tetragonal ZrO2(101)/hexagonal WS2(0001); r2SCAN+rVV10; ideal work of separation: 0.349 J/m²; shortest film–substrate distance: 2.91 Å; interfacial dipole energy: 0.0139 eV